{"compound": "TiPd7Cu4", "space_group": "P-3m1, no. 164", "system": "(10-10) face, 7.4 Å film", "method": "HSE06 hybrid DFT", "remark": "doubtful: it includes the strain energy of another functional's geometry", "surface energy γ [J/m^2]": 1.52}
{"compound": "TaPd", "space_group": "P4/nmm, no. 129", "system": "(110) face, 4.6 Å film", "method": "MACE-MPA-0 (machine-learned potential)", "surface energy γ [J/m^2]": 1.84}
{"compound": "HfPd5In4", "space_group": "P4/mmm, no. 123", "system": "(110) face, 9.4 Å film", "method": "HISS", "remark": "doubtful: it includes the strain energy of another functional's geometry", "surface energy γ [J/m^2]": 1.07}
{"compound": "Cr2Rh3Zn", "space_group": "P4/mmm, no. 123", "system": "(101) face, 8.5 Å film", "method": "HSE12s", "remark": "doubtful: it includes the strain energy of another functional's geometry", "surface energy γ [J/m^2]": 1.79}
{"compound": "ZrCuAl", "space_group": "P-6m2, no. 187", "system": "(11-20) face, 6.3 Å film", "method": "WC", "remark": "doubtful: it includes the strain energy of another functional's geometry", "surface energy γ [J/m^2]": 2.10}
{"compound": "NaIrS2", "space_group": "P-3m1, no. 164", "system": "(10-10) face, 15.7 Å film", "method": "HSE06 hybrid DFT", "surface energy γ [J/m^2]": 0.92}
{"compound": "HfTi2C", "space_group": "Cmmm, no. 65", "system": "(100) face, 9.2 Å film", "method": "r2SCAN+SOC", "surface energy γ [J/m^2]": 1.98}
{"compound": "ScPtNiGa", "space_group": "P63mc, no. 186", "system": "(10-10) face, 10.8 Å film", "method": "HSE06 hybrid DFT", "remark": "doubtful: it includes the strain energy of another functional's geometry", "surface energy γ [J/m^2]": 1.95}
{"compound": "Zr2Se", "space_group": "P63/mmc", "system": "(11-20) surface, 5.2 Å film", "method": "HSE06 hybrid DFT", "remark": "doubtful: it includes the strain energy of another functional's geometry", "surface energy γ [J/m^2]": 1.61}
{"compound": "Cd3Hg2S2Te3", "space_group": "Cm, no. 8", "system": "(010) face, 4.4 Å film", "method": "r2SCAN meta-GGA", "surface energy γ [J/m^2]": 0.20}
{"compound": "ZrCoGe", "space_group": "Pnma, no. 62", "system": "(010) face, 7.8 Å film", "method": "HSEsol", "remark": "doubtful: it includes the strain energy of another functional's geometry", "surface energy γ [J/m^2]": 2.56}
{"compound": "V11Ru", "space_group": "Immm", "system": "(001) surface, 12.5 Å film", "method": "HSE06 hybrid DFT", "remark": "doubtful: it includes the strain energy of another functional's geometry", "surface energy γ [J/m^2]": 2.89}
{"compound": "Mn3Al2B2", "space_group": "Cmmm, no. 65", "system": "(100) face, 5.7 Å film", "method": "DFT (PBEsol)", "remark": "doubtful: the cells may differ in a second way, such as a distortion that only some of them made, so their differences needn't come from the stated change", "surface energy γ [J/m^2]": 3.01}
{"compound": "BaCuBiAs", "space_group": "P4/nmm, no. 129", "system": "(100) face, 6.5 Å film", "method": "SevenNet-0 (machine-learned potential)", "surface energy γ [J/m^2]": 0.37}
{"compound": "Hf3CoGe2", "space_group": "Pnma, no. 62", "system": "(001) face, 5.1 Å film", "method": "r2SCAN+rVV10", "remark": "doubtful: it includes the strain energy of another functional's geometry", "surface energy γ [J/m^2]": 2.08}
{"compound": "Ag3Al", "space_group": "R-3m", "system": "(11-20) surface, 4.3 Å film", "method": "DFT (PBEsol)", "surface energy γ [J/m^2]": 1.22}
{"compound": "LaGa4Al", "space_group": "Cmcm", "system": "(110) surface, 8.6 Å film", "method": "HSE06 hybrid DFT", "remark": "doubtful: it includes the strain energy of another functional's geometry", "surface energy γ [J/m^2]": 0.61}
{"compound": "IrCu3", "space_group": "P4/nmm, no. 129", "system": "(100) face, 8.0 Å film", "method": "DFT-LDA", "remark": "doubtful: it includes the strain energy of another functional's geometry", "surface energy γ [J/m^2]": 2.65}
{"compound": "Ga2GeS", "space_group": "I-42d, no. 122", "system": "(110) face, 15.8 Å film", "method": "DFT (PBEsol)", "surface energy γ [J/m^2]": 0.64}
{"compound": "TiTcCoSn", "space_group": "F-43m, no. 216", "system": "(110) face, 6.5 Å film", "method": "DFT (PBEsol)", "surface energy γ [J/m^2]": 2.16}
{"compound": "MgSc6Cu5", "space_group": "Cmmm, no. 65", "system": "(010) face, 13.8 Å film", "method": "BEEF-vdW", "remark": "doubtful: it includes the strain energy of another functional's geometry", "surface energy γ [J/m^2]": 1.25}
{"compound": "InAl8", "space_group": "I4/mmm, no. 139", "system": "(100) face, 13.2 Å film", "method": "DFT (PBEsol)", "surface energy γ [J/m^2]": 1.00}
{"compound": "Ti5WGe2Si2", "space_group": "Cmmm, no. 65", "system": "(010) face, 4.4 Å film", "method": "optB88-vdW", "remark": "doubtful: it includes the strain energy of another functional's geometry", "surface energy γ [J/m^2]": 1.33}
{"compound": "Pb4CdS3Se2", "space_group": "R3m, no. 160", "system": "(11-20) face, 6.2 Å film", "method": "DFT-LDA", "remark": "doubtful: it includes the strain energy of another functional's geometry", "surface energy γ [J/m^2]": 0.57}
{"compound": "SrCa2Zn3", "space_group": "P4/mmm, no. 123", "system": "(110) face, 10.4 Å film", "method": "optB88-vdW", "remark": "doubtful: it includes the strain energy of another functional's geometry", "surface energy γ [J/m^2]": 0.74}
{"compound": "MgCoGe", "space_group": "P4/nmm, no. 129", "system": "(100) face, 17.3 Å film", "method": "r2SCAN+rVV10", "surface energy γ [J/m^2]": 1.72}
{"compound": "Ba2PtAuAl4", "space_group": "Amm2, no. 38", "system": "(010) face, 10.7 Å film", "method": "r2SCAN meta-GGA", "surface energy γ [J/m^2]": 1.09}
{"compound": "NaOsO3", "space_group": "Pnma", "system": "(100) surface, 5.4 Å film", "method": "vdW-DF-cx", "remark": "doubtful: it includes the strain energy of another functional's geometry", "surface energy γ [J/m^2]": 1.24}
{"compound": "CaPtZnAl2", "space_group": "I4mm", "system": "(100) surface, 6.2 Å film", "method": "DFT (PBEsol)", "surface energy γ [J/m^2]": 1.24}
{"compound": "La2CoSi", "space_group": "R3m, no. 160", "system": "(11-20) face, 4.0 Å film", "method": "r2SCAN meta-GGA", "surface energy γ [J/m^2]": 0.94}
{"compound": "Hf3NiGe2", "space_group": "Pnma, no. 62", "system": "(100) face, 5.3 Å film", "method": "HSE06 hybrid DFT", "remark": "doubtful: it includes the strain energy of another functional's geometry", "surface energy γ [J/m^2]": 2.00}
{"compound": "Au2Ag7Ga2", "space_group": "C2/m, no. 12", "system": "(110) face, 9.3 Å film", "method": "DFT (PBEsol)", "surface energy γ [J/m^2]": 0.97}